Relaxed structures from a DFT study of H2 adsorbed on Ir(111) precovered with 2.5 hfac per nm²

They can include metastable forms and reference structures, such as a clean host or a free molecule. Learned potentials proposed many of the starting structures, and made any amorphous part.

A slab (C20F24H6Ir150O8), relaxed in rev-vdW-DF2 with the first 100 atoms held:
208
Lattice="13.643 0 0 -6.8215 11.8152 0 0 0 30" pbc="T T F"
Ir 1.364 0.788 6
Ir 4.093 0.788 6
Ir 6.821 0.788 6
Ir 9.55 0.788 6
Ir 12.279 0.788 6
Ir 0 3.151 6
Ir 2.729 3.151 6
Ir 5.457 3.151 6
Ir 8.186 3.151 6
Ir 10.914 3.151 6
Ir -1.364 5.514 6
Ir 1.364 5.514 6
Ir 4.093 5.514 6
Ir 6.822 5.514 6
Ir 9.55 5.514 6
Ir -2.729 7.877 6
Ir 0 7.877 6
Ir 2.729 7.877 6
Ir 5.457 7.877 6
Ir 8.186 7.877 6
Ir -4.093 10.24 6
Ir -1.364 10.24 6
Ir 1.364 10.24 6
Ir 4.093 10.24 6
Ir 6.822 10.24 6
Ir 0 0 8.228
Ir 2.729 0 8.228
Ir 5.457 0 8.228
Ir 8.186 0 8.228
Ir 10.914 0 8.228
Ir -1.364 2.363 8.228
Ir 1.364 2.363 8.228
Ir 4.093 2.363 8.228
Ir 6.822 2.363 8.228
Ir 9.55 2.363 8.228
Ir -2.729 4.726 8.228
Ir 0 4.726 8.228
Ir 2.729 4.726 8.228
Ir 5.457 4.726 8.228
Ir 8.186 4.726 8.228
Ir -4.093 7.089 8.228
Ir -1.364 7.089 8.228
Ir 1.364 7.089 8.228
Ir 4.093 7.089 8.228
Ir 6.821 7.089 8.228
Ir -5.457 9.452 8.228
Ir -2.729 9.452 8.228
Ir 0 9.452 8.228
Ir 2.729 9.452 8.228
Ir 5.457 9.452 8.228
Ir 0 1.575 10.456
Ir 2.729 1.575 10.456
Ir 5.457 1.575 10.456
Ir 8.186 1.575 10.456
Ir 10.914 1.575 10.456
Ir -1.364 3.938 10.456
Ir 1.364 3.938 10.456
Ir 4.093 3.938 10.456
Ir 6.822 3.938 10.456
Ir 9.55 3.938 10.456
Ir -2.729 6.301 10.456
Ir 0 6.301 10.456
Ir 2.729 6.301 10.456
Ir 5.457 6.301 10.456
Ir 8.186 6.301 10.456
Ir -4.093 8.665 10.456
Ir -1.364 8.665 10.456
Ir 1.364 8.665 10.456
Ir 4.093 8.665 10.456
Ir 6.821 8.665 10.456
Ir -5.457 11.027 10.456
Ir -2.729 11.027 10.456
Ir 0 11.027 10.456
Ir 2.729 11.027 10.456
Ir 5.457 11.027 10.456
Ir 1.364 0.788 12.684
Ir 4.093 0.788 12.684
Ir 6.821 0.788 12.684
Ir 9.55 0.788 12.684
Ir 12.279 0.788 12.684
Ir 0 3.151 12.684
Ir 2.729 3.151 12.684
Ir 5.457 3.151 12.684
Ir 8.186 3.151 12.684
Ir 10.914 3.151 12.684
Ir -1.364 5.514 12.684
Ir 1.364 5.514 12.684
Ir 4.093 5.514 12.684
Ir 6.822 5.514 12.684
Ir 9.55 5.514 12.684
Ir -2.729 7.877 12.684
Ir 0 7.877 12.684
Ir 2.729 7.877 12.684
Ir 5.457 7.877 12.684
Ir 8.186 7.877 12.684
Ir -4.093 10.24 12.684
Ir -1.364 10.24 12.684
Ir 1.364 10.24 12.684
Ir 4.093 10.24 12.684
Ir 6.822 10.24 12.684
Ir 0.004 0.014 14.893
Ir 2.729 0.013 14.903
Ir 9.54 2.35 14.901
Ir -1.348 2.375 14.92
Ir 1.367 2.373 14.902
Ir 4.084 2.361 14.919
Ir 6.832 2.361 14.924
Ir -2.712 4.725 14.914
Ir 0.005 4.726 14.897
Ir 2.737 4.729 14.946
Ir 5.46 4.732 14.928
Ir 8.184 4.732 14.914
Ir -1.379 7.099 14.922
Ir 1.365 7.099 14.93
Ir 4.09 7.084 14.897
Ir 6.82 7.076 14.921
Ir 9.54 7.098 14.925
Ir -5.443 9.447 14.899
Ir -0.01 9.446 14.929
Ir -2.732 9.453 14.899
Ir 2.714 9.456 14.918
Ir 5.461 9.451 14.887
Ir -1.353 11.805 14.905
Ir 1.358 11.8 14.895
Ir 4.086 11.811 14.89
Ir 5.468 1.568 17.038
Ir 9.574 3.915 17.034
Ir -0.002 6.292 17.041
Ir 2.738 1.553 17.086
Ir 8.229 1.59 17.099
Ir 10.953 1.569 17.053
Ir -1.374 3.924 17.141
Ir 1.344 3.94 17.148
Ir 6.831 3.94 17.11
Ir -2.758 6.269 17.149
Ir 2.716 6.304 17.093
Ir 8.165 6.313 17.123
Ir -1.387 8.655 17.105
Ir 1.384 8.658 17.117
Ir 4.125 8.716 17.058
Ir 6.799 8.665 17.067
Ir -5.509 10.998 17.064
Ir 5.465 11.026 17.066
Ir -2.685 11.074 17.115
Ir 0.03 1.541 17.207
Ir 4.134 3.921 17.162
Ir 5.42 6.332 17.21
Ir 0.007 11.018 17.152
Ir 2.745 11.053 17.195
Ir -4.085 8.633 17.263
H -4.078 10.289 18.084
H -2.413 11.318 18.67
O 8.552 1.209 19.038
O 2.261 1.359 19.016
O 3.182 6.42 19.021
C 0.98 1.849 19.119
C 4.491 5.993 19.125
O -1.853 8.697 19.075
C 1.968 11.67 19.107
C 1.093 3.4 19.21
O 6.749 3.699 19.186
C 4.45 4.434 19.245
O 8.313 5.967 19.18
C -3.138 8.216 19.164
O 1.12 8.616 19.2
C 0.577 10.96 19.23
O -1.175 4.207 19.25
C -3.035 6.66 19.251
C 5.633 3.757 19.749
C 9.429 5.972 19.746
H 1.992 3.624 19.796
C -0.043 4.096 19.772
H -2.139 6.406 19.829
C 0.634 9.61 19.784
H -0.081 11.608 19.824
H 3.585 4.175 19.868
F 10.89 0.339 20.113
F 5.231 8.051 20.125
F -6.741 11.683 20.146
C 2.939 11.444 20.278
C 0.36 1.17 20.362
C 5.049 6.733 20.364
C -3.838 8.859 20.392
F 3.283 10.143 20.418
F -3.807 10.206 20.368
F 8.506 8.478 20.481
F -0.778 1.793 20.753
F 4.652 1.905 20.809
F 10.121 3.955 20.754
F 6.222 6.221 20.786
F 1.118 5.778 20.926
C 9.493 5.12 21.046
C 5.505 2.936 21.055
C 0.196 4.809 21.125
C 0.138 9.336 21.234
F 9.194 0.037 21.441
F 1.224 1.227 21.402
F 4.176 6.625 21.396
F -0.363 8.101 21.358
F 6.673 2.43 21.453
F 8.276 4.83 21.515
F -3.226 8.466 21.534
F -0.919 5.362 21.614
F -0.809 10.229 21.585
F 4.982 3.683 22.046
F 0.687 3.95 22.04
F 10.176 5.751 22.013
F 1.168 9.45 22.098

A slab (C20F24H6Ir150O8), relaxed in rev-vdW-DF2 with the first 100 atoms held:
208
Lattice="13.643 0 0 -6.8215 11.8152 0 0 0 30" pbc="T T F"
Ir 1.364 0.788 6
Ir 4.093 0.788 6
Ir 6.821 0.788 6
Ir 9.55 0.788 6
Ir 12.279 0.788 6
Ir 0 3.151 6
Ir 2.729 3.151 6
Ir 5.457 3.151 6
Ir 8.186 3.151 6
Ir 10.914 3.151 6
Ir -1.364 5.514 6
Ir 1.364 5.514 6
Ir 4.093 5.514 6
Ir 6.822 5.514 6
Ir 9.55 5.514 6
Ir -2.729 7.877 6
Ir 0 7.877 6
Ir 2.729 7.877 6
Ir 5.457 7.877 6
Ir 8.186 7.877 6
Ir -4.093 10.24 6
Ir -1.364 10.24 6
Ir 1.364 10.24 6
Ir 4.093 10.24 6
Ir 6.822 10.24 6
Ir 0 0 8.228
Ir 2.729 0 8.228
Ir 5.457 0 8.228
Ir 8.186 0 8.228
Ir 10.914 0 8.228
Ir -1.364 2.363 8.228
Ir 1.364 2.363 8.228
Ir 4.093 2.363 8.228
Ir 6.822 2.363 8.228
Ir 9.55 2.363 8.228
Ir -2.729 4.726 8.228
Ir 0 4.726 8.228
Ir 2.729 4.726 8.228
Ir 5.457 4.726 8.228
Ir 8.186 4.726 8.228
Ir -4.093 7.089 8.228
Ir -1.364 7.089 8.228
Ir 1.364 7.089 8.228
Ir 4.093 7.089 8.228
Ir 6.821 7.089 8.228
Ir -5.457 9.452 8.228
Ir -2.729 9.452 8.228
Ir 0 9.452 8.228
Ir 2.729 9.452 8.228
Ir 5.457 9.452 8.228
Ir 0 1.575 10.456
Ir 2.729 1.575 10.456
Ir 5.457 1.575 10.456
Ir 8.186 1.575 10.456
Ir 10.914 1.575 10.456
Ir -1.364 3.938 10.456
Ir 1.364 3.938 10.456
Ir 4.093 3.938 10.456
Ir 6.822 3.938 10.456
Ir 9.55 3.938 10.456
Ir -2.729 6.301 10.456
Ir 0 6.301 10.456
Ir 2.729 6.301 10.456
Ir 5.457 6.301 10.456
Ir 8.186 6.301 10.456
Ir -4.093 8.665 10.456
Ir -1.364 8.665 10.456
Ir 1.364 8.665 10.456
Ir 4.093 8.665 10.456
Ir 6.821 8.665 10.456
Ir -5.457 11.027 10.456
Ir -2.729 11.027 10.456
Ir 0 11.027 10.456
Ir 2.729 11.027 10.456
Ir 5.457 11.027 10.456
Ir 1.364 0.788 12.684
Ir 4.093 0.788 12.684
Ir 6.821 0.788 12.684
Ir 9.55 0.788 12.684
Ir 12.279 0.788 12.684
Ir 0 3.151 12.684
Ir 2.729 3.151 12.684
Ir 5.457 3.151 12.684
Ir 8.186 3.151 12.684
Ir 10.914 3.151 12.684
Ir -1.364 5.514 12.684
Ir 1.364 5.514 12.684
Ir 4.093 5.514 12.684
Ir 6.822 5.514 12.684
Ir 9.55 5.514 12.684
Ir -2.729 7.877 12.684
Ir 0 7.877 12.684
Ir 2.729 7.877 12.684
Ir 5.457 7.877 12.684
Ir 8.186 7.877 12.684
Ir -4.093 10.24 12.684
Ir -1.364 10.24 12.684
Ir 1.364 10.24 12.684
Ir 4.093 10.24 12.684
Ir 6.822 10.24 12.684
Ir 5.457 0.018 14.895
Ir 8.196 0.025 14.901
Ir -1.363 2.363 14.926
Ir 1.355 2.354 14.905
Ir 4.106 2.379 14.915
Ir 6.826 2.381 14.905
Ir -0.013 4.727 14.924
Ir 2.742 4.732 14.915
Ir 5.464 4.726 14.905
Ir 10.908 4.73 14.909
Ir -1.369 7.081 14.919
Ir 1.353 7.087 14.912
Ir 4.084 7.093 14.923
Ir 6.832 7.091 14.944
Ir 9.544 7.081 14.908
Ir 2.728 9.446 14.873
Ir 5.452 9.448 14.922
Ir -2.728 9.455 14.884
Ir 0.006 9.454 14.887
Ir 8.169 9.452 14.917
Ir -4.103 11.81 14.89
Ir 4.105 11.8 14.91
Ir 6.816 11.808 14.891
Ir 9.547 2.382 14.951
Ir 8.2 4.729 14.968
Ir 1.39 3.932 17.04
Ir -0.017 10.995 17.05
Ir 10.928 1.545 17.145
Ir 0.056 1.596 17.084
Ir 2.767 1.57 17.051
Ir 8.158 1.551 17.083
Ir -1.351 3.91 17.085
Ir 4.078 3.931 17.139
Ir -0.007 6.319 17.101
Ir 5.447 6.294 17.053
Ir -2.747 6.357 17.145
Ir -4.064 8.719 17.06
Ir -1.372 8.693 17.06
Ir 4.07 8.658 17.081
Ir 6.84 8.66 17.13
Ir -2.729 11.028 17.067
Ir 2.695 11.003 17.06
Ir 5.473 10.996 17.125
Ir 5.467 1.542 17.206
Ir 6.803 3.943 17.161
Ir 9.607 3.953 17.243
Ir 2.7 6.288 17.176
Ir 8.173 6.297 17.155
Ir 1.364 8.677 17.167
Ir -5.449 11.053 17.206
H 10.113 0.474 18.23
H 11.344 1.747 18.661
O 0.339 1.234 19.027
O 7.668 1.351 19.013
O -1.718 3.907 19.035
O 3.526 8.867 19.028
C 6.394 1.846 19.124
C 2.241 8.372 19.094
C -6.254 11.695 19.104
C 6.502 3.402 19.222
O 4.217 4.176 19.248
C 10.624 4.337 19.169
C -2.962 5.897 19.219
O 0.067 6.122 19.165
O 8.373 6.585 19.244
O 6.51 8.642 19.217
C 5.997 10.99 19.213
C 2.362 6.81 19.254
H 7.398 3.635 19.802
C 5.342 4.062 19.786
H -2.056 6.182 19.77
C 1.165 6.172 19.77
C 9.506 6.54 19.772
C 6.018 9.646 19.778
H 5.328 11.649 19.782
H 3.241 6.594 19.874
F 2.657 0.355 20.134
F 1.551 10.433 20.105
F -1.342 11.674 20.129
C 1.502 9.094 20.245
F 0.194 8.728 20.317
C -5.308 11.483 20.293
C 5.773 1.156 20.361
F 9.891 2.37 20.379
C 10.12 3.689 20.486
F -4.991 10.179 20.46
F 4.641 1.783 20.765
F 8.96 4.267 20.925
F -3.129 8.327 20.907
F 1.608 4.194 20.955
F 6.354 5.79 21.003
C 1.135 5.45 21.14
C -3.96 7.275 21.124
C 5.519 4.737 21.168
C 5.458 9.401 21.21
F 4.966 8.161 21.343
F 0.936 0.102 21.44
F 6.64 1.19 21.398
F 2.06 8.789 21.44
F 11.031 3.861 21.466
F 4.489 10.292 21.497
F -0.116 5.372 21.614
F 8.525 7.715 21.619
F 4.36 5.183 21.666
F -3.373 6.48 22.04
F 6.078 3.899 22.058
F 1.899 6.069 22.053
F 6.445 9.554 22.117

A slab (C20F24H6Ir150O8), relaxed in rev-vdW-DF2 with the first 100 atoms held:
208
Lattice="13.643 0 0 -6.8215 11.8152 0 0 0 30" pbc="T T F"
Ir 1.364 0.788 6
Ir 4.093 0.788 6
Ir 6.821 0.788 6
Ir 9.55 0.788 6
Ir 12.279 0.788 6
Ir 0 3.151 6
Ir 2.729 3.151 6
Ir 5.457 3.151 6
Ir 8.186 3.151 6
Ir 10.914 3.151 6
Ir -1.364 5.514 6
Ir 1.364 5.514 6
Ir 4.093 5.514 6
Ir 6.822 5.514 6
Ir 9.55 5.514 6
Ir -2.729 7.877 6
Ir 0 7.877 6
Ir 2.729 7.877 6
Ir 5.457 7.877 6
Ir 8.186 7.877 6
Ir -4.093 10.24 6
Ir -1.364 10.24 6
Ir 1.364 10.24 6
Ir 4.093 10.24 6
Ir 6.822 10.24 6
Ir 0 0 8.228
Ir 2.729 0 8.228
Ir 5.457 0 8.228
Ir 8.186 0 8.228
Ir 10.914 0 8.228
Ir -1.364 2.363 8.228
Ir 1.364 2.363 8.228
Ir 4.093 2.363 8.228
Ir 6.822 2.363 8.228
Ir 9.55 2.363 8.228
Ir -2.729 4.726 8.228
Ir 0 4.726 8.228
Ir 2.729 4.726 8.228
Ir 5.457 4.726 8.228
Ir 8.186 4.726 8.228
Ir -4.093 7.089 8.228
Ir -1.364 7.089 8.228
Ir 1.364 7.089 8.228
Ir 4.093 7.089 8.228
Ir 6.821 7.089 8.228
Ir -5.457 9.452 8.228
Ir -2.729 9.452 8.228
Ir 0 9.452 8.228
Ir 2.729 9.452 8.228
Ir 5.457 9.452 8.228
Ir 0 1.575 10.456
Ir 2.729 1.575 10.456
Ir 5.457 1.575 10.456
Ir 8.186 1.575 10.456
Ir 10.914 1.575 10.456
Ir -1.364 3.938 10.456
Ir 1.364 3.938 10.456
Ir 4.093 3.938 10.456
Ir 6.822 3.938 10.456
Ir 9.55 3.938 10.456
Ir -2.729 6.301 10.456
Ir 0 6.301 10.456
Ir 2.729 6.301 10.456
Ir 5.457 6.301 10.456
Ir 8.186 6.301 10.456
Ir -4.093 8.665 10.456
Ir -1.364 8.665 10.456
Ir 1.364 8.665 10.456
Ir 4.093 8.665 10.456
Ir 6.821 8.665 10.456
Ir -5.457 11.027 10.456
Ir -2.729 11.027 10.456
Ir 0 11.027 10.456
Ir 2.729 11.027 10.456
Ir 5.457 11.027 10.456
Ir 1.364 0.788 12.684
Ir 4.093 0.788 12.684
Ir 6.821 0.788 12.684
Ir 9.55 0.788 12.684
Ir 12.279 0.788 12.684
Ir 0 3.151 12.684
Ir 2.729 3.151 12.684
Ir 5.457 3.151 12.684
Ir 8.186 3.151 12.684
Ir 10.914 3.151 12.684
Ir -1.364 5.514 12.684
Ir 1.364 5.514 12.684
Ir 4.093 5.514 12.684
Ir 6.822 5.514 12.684
Ir 9.55 5.514 12.684
Ir -2.729 7.877 12.684
Ir 0 7.877 12.684
Ir 2.729 7.877 12.684
Ir 5.457 7.877 12.684
Ir 8.186 7.877 12.684
Ir -4.093 10.24 12.684
Ir -1.364 10.24 12.684
Ir 1.364 10.24 12.684
Ir 4.093 10.24 12.684
Ir 6.822 10.24 12.684
Ir 5.455 0.019 14.888
Ir 8.189 0.026 14.893
Ir -1.365 2.377 14.903
Ir 1.367 2.363 14.879
Ir 4.107 2.376 14.92
Ir 6.822 2.385 14.905
Ir -0.01 4.724 14.922
Ir 2.741 4.731 14.921
Ir 5.461 4.728 14.915
Ir 10.9 4.732 14.909
Ir -1.373 7.078 14.923
Ir 1.352 7.085 14.911
Ir 4.085 7.091 14.919
Ir 6.833 7.089 14.947
Ir 9.543 7.097 14.942
Ir -2.744 9.442 14.907
Ir 2.724 9.444 14.883
Ir 5.455 9.445 14.928
Ir 8.175 9.447 14.9
Ir 0.001 9.451 14.882
Ir -4.103 11.809 14.885
Ir 4.104 11.811 14.906
Ir 6.81 11.801 14.898
Ir 9.547 2.385 14.95
Ir 8.196 4.736 14.972
Ir 1.378 3.901 17.044
Ir -0.008 10.996 17.04
Ir 2.687 11.007 17.025
Ir -2.7 11.051 17.043
Ir 8.172 1.543 17.086
Ir 10.877 1.53 17.143
Ir 0.055 1.562 17.089
Ir 2.717 1.559 17.062
Ir -1.351 3.913 17.078
Ir 4.069 3.921 17.14
Ir -2.739 6.322 17.148
Ir -0.009 6.304 17.103
Ir 5.446 6.302 17.065
Ir 4.064 8.645 17.085
Ir -4.051 8.715 17.102
Ir -1.348 8.687 17.057
Ir 5.456 11.016 17.089
Ir 5.465 1.543 17.209
Ir 6.794 3.944 17.16
Ir 9.603 3.942 17.246
Ir 2.692 6.28 17.174
Ir 8.16 6.302 17.169
Ir 1.351 8.665 17.171
Ir 6.788 8.672 17.166
Ir -5.445 11.022 17.158
H 12.264 1.537 18.212
H 10.436 1.244 18.644
O 7.683 1.363 19.018
O -1.728 3.869 19.026
O 3.508 8.845 19.022
O -4.241 9.257 19.039
C 6.404 1.848 19.124
C 2.226 8.351 19.091
C -5.313 10.121 19.097
C 6.494 3.408 19.218
O 4.201 4.157 19.246
C 10.619 4.301 19.172
C -2.964 5.871 19.234
O 0.058 6.104 19.166
C 7.025 9.262 19.234
O 5.278 10.902 19.168
O 8.371 6.527 19.28
C 2.351 6.79 19.256
H 7.388 3.652 19.796
C 5.327 4.055 19.783
H -2.053 6.147 19.782
C 1.153 6.159 19.775
C 9.506 6.499 19.809
H 7.245 8.373 19.837
C 5.892 9.999 19.774
F 2.83 0.129 19.907
H 3.23 6.579 19.878
F 1.541 10.418 20.088
C 1.494 9.081 20.242
C -5.035 11.149 20.219
F -1.267 11.666 20.154
F 0.188 8.713 20.328
F 0.72 0.143 20.446
C 5.796 1.159 20.368
F 9.974 2.316 20.417
C 10.135 3.646 20.495
F 4.638 1.753 20.755
F 8.945 4.168 20.917
F 1.561 4.189 20.988
F 6.194 5.885 20.963
F -2.977 8.079 21.149
C 5.487 4.741 21.16
C 1.114 5.458 21.155
C -3.976 7.175 21.206
C 5.401 9.715 21.219
F 5.056 8.412 21.332
F 6.652 1.244 21.411
F 2.064 8.787 21.435
F -4.726 10.54 21.383
F 11.036 3.878 21.473
F 4.355 10.481 21.537
F -0.138 5.409 21.633
F 8.535 7.779 21.599
F 4.309 5.062 21.705
F 6.17 3.974 22.024
F 1.89 6.074 22.058
F 10.001 6.271 22.146
F 6.39 9.947 22.106

A slab (C20F24H6Ir150O8), relaxed in rev-vdW-DF2 with the first 100 atoms held:
208
Lattice="13.643 0 0 -6.8215 11.8152 0 0 0 30" pbc="T T F"
Ir 1.364 0.788 6
Ir 4.093 0.788 6
Ir 6.821 0.788 6
Ir 9.55 0.788 6
Ir 12.279 0.788 6
Ir 0 3.151 6
Ir 2.729 3.151 6
Ir 5.457 3.151 6
Ir 8.186 3.151 6
Ir 10.914 3.151 6
Ir -1.364 5.514 6
Ir 1.364 5.514 6
Ir 4.093 5.514 6
Ir 6.822 5.514 6
Ir 9.55 5.514 6
Ir -2.729 7.877 6
Ir 0 7.877 6
Ir 2.729 7.877 6
Ir 5.457 7.877 6
Ir 8.186 7.877 6
Ir -4.093 10.24 6
Ir -1.364 10.24 6
Ir 1.364 10.24 6
Ir 4.093 10.24 6
Ir 6.822 10.24 6
Ir 0 0 8.228
Ir 2.729 0 8.228
Ir 5.457 0 8.228
Ir 8.186 0 8.228
Ir 10.914 0 8.228
Ir -1.364 2.363 8.228
Ir 1.364 2.363 8.228
Ir 4.093 2.363 8.228
Ir 6.822 2.363 8.228
Ir 9.55 2.363 8.228
Ir -2.729 4.726 8.228
Ir 0 4.726 8.228
Ir 2.729 4.726 8.228
Ir 5.457 4.726 8.228
Ir 8.186 4.726 8.228
Ir -4.093 7.089 8.228
Ir -1.364 7.089 8.228
Ir 1.364 7.089 8.228
Ir 4.093 7.089 8.228
Ir 6.821 7.089 8.228
Ir -5.457 9.452 8.228
Ir -2.729 9.452 8.228
Ir 0 9.452 8.228
Ir 2.729 9.452 8.228
Ir 5.457 9.452 8.228
Ir 0 1.575 10.456
Ir 2.729 1.575 10.456
Ir 5.457 1.575 10.456
Ir 8.186 1.575 10.456
Ir 10.914 1.575 10.456
Ir -1.364 3.938 10.456
Ir 1.364 3.938 10.456
Ir 4.093 3.938 10.456
Ir 6.822 3.938 10.456
Ir 9.55 3.938 10.456
Ir -2.729 6.301 10.456
Ir 0 6.301 10.456
Ir 2.729 6.301 10.456
Ir 5.457 6.301 10.456
Ir 8.186 6.301 10.456
Ir -4.093 8.665 10.456
Ir -1.364 8.665 10.456
Ir 1.364 8.665 10.456
Ir 4.093 8.665 10.456
Ir 6.821 8.665 10.456
Ir -5.457 11.027 10.456
Ir -2.729 11.027 10.456
Ir 0 11.027 10.456
Ir 2.729 11.027 10.456
Ir 5.457 11.027 10.456
Ir 1.364 0.788 12.684
Ir 4.093 0.788 12.684
Ir 6.821 0.788 12.684
Ir 9.55 0.788 12.684
Ir 12.279 0.788 12.684
Ir 0 3.151 12.684
Ir 2.729 3.151 12.684
Ir 5.457 3.151 12.684
Ir 8.186 3.151 12.684
Ir 10.914 3.151 12.684
Ir -1.364 5.514 12.684
Ir 1.364 5.514 12.684
Ir 4.093 5.514 12.684
Ir 6.822 5.514 12.684
Ir 9.55 5.514 12.684
Ir -2.729 7.877 12.684
Ir 0 7.877 12.684
Ir 2.729 7.877 12.684
Ir 5.457 7.877 12.684
Ir 8.186 7.877 12.684
Ir -4.093 10.24 12.684
Ir -1.364 10.24 12.684
Ir 1.364 10.24 12.684
Ir 4.093 10.24 12.684
Ir 6.822 10.24 12.684
Ir 0.008 0.003 14.949
Ir 2.731 0.006 14.933
Ir 5.454 0.007 14.918
Ir 8.2 0.004 14.918
Ir 10.919 0 14.899
Ir 4.087 2.35 14.922
Ir -1.362 2.373 14.931
Ir 1.361 2.359 14.9
Ir 6.811 2.365 14.919
Ir 9.54 2.369 14.92
Ir -0.014 4.73 14.921
Ir 2.73 4.726 14.891
Ir 5.462 4.722 14.892
Ir 8.183 4.72 14.875
Ir 10.912 4.723 14.92
Ir -4.082 7.083 14.901
Ir -1.367 7.079 14.889
Ir 1.356 7.086 14.894
Ir 4.092 7.105 14.898
Ir 6.824 7.109 14.903
Ir -0.01 9.442 14.907
Ir -2.717 9.455 14.925
Ir 2.741 9.467 14.921
Ir 5.456 9.466 14.901
Ir 8.175 9.455 14.925
Ir 10.908 1.568 17.043
Ir 8.181 6.302 17.04
Ir -4.098 8.634 17.043
Ir 0.022 11.015 17.042
Ir -0.014 1.579 17.094
Ir 5.442 1.587 17.124
Ir -1.349 3.933 17.116
Ir 9.525 3.943 17.081
Ir 1.396 3.994 17.062
Ir 4.082 3.951 17.065
Ir -2.743 6.295 17.149
Ir 2.734 6.304 17.072
Ir 5.447 6.262 17.052
Ir 6.838 8.618 17.097
Ir -1.328 8.679 17.102
Ir 1.403 8.658 17.059
Ir -2.72 11.028 17.115
Ir 2.717 11.019 17.143
Ir 5.438 11.027 17.148
Ir 2.689 1.609 17.214
Ir 8.161 1.565 17.169
Ir 6.823 3.95 17.175
Ir 0.005 6.329 17.202
Ir 4.12 8.632 17.212
Ir -5.417 11.008 17.164
O 0.444 1.688 19.023
O 8.992 4.166 19.023
O -1.028 8.292 19.044
O 6.345 8.446 19.026
C 1.754 1.266 19.127
C 7.715 3.645 19.097
C -0.791 6.938 19.111
C 5.063 8.942 19.122
O 5.592 1.311 19.193
C 7.863 2.093 19.249
O -1.627 3.885 19.193
C -2.185 6.226 19.226
C 5.18 10.493 19.212
O -2.793 10.807 19.191
O 2.914 11.314 19.247
C -5.099 11.52 19.245
C 6.702 1.388 19.766
H 8.761 1.889 19.845
C -2.122 4.875 19.778
H -2.848 6.87 19.819
H 6.078 10.717 19.799
C -3.908 10.863 19.756
C 4.044 11.196 19.77
H -5.962 11.254 19.869
F 2.505 3.319 20.13
F 6.991 5.699 20.093
F 4.138 6.968 20.142
C 6.974 4.359 20.249
F 1.279 7.45 20.168
F 5.68 3.962 20.342
C 0.168 6.704 20.292
C 2.307 2.004 20.369
F 0.544 5.409 20.401
C 4.43 8.267 20.359
F 3.293 8.9 20.741
F 3.472 1.479 20.798
F -4.728 8.923 20.785
F 11.999 1.092 20.91
F 0.623 11.255 20.864
C 11.104 0.1 21.121
C 6.794 0.604 21.104
C -4.018 10.051 21.069
C -2.604 4.582 21.229
F 10.41 3.399 21.304
F 1.427 1.906 21.395
F 7.561 4.084 21.439
F 5.285 8.317 21.407
F -0.432 7.059 21.457
F -2.826 9.691 21.546
F 5.589 0.308 21.6
F 9.983 0.626 21.624
F 10.203 5.545 21.661
F 7.473 1.302 22.028
F -4.687 10.737 22.015
F 4.807 11.068 22.028
F -1.542 4.535 22.058
H 4.862 3.401 23.138
H 4.558 2.746 23.343
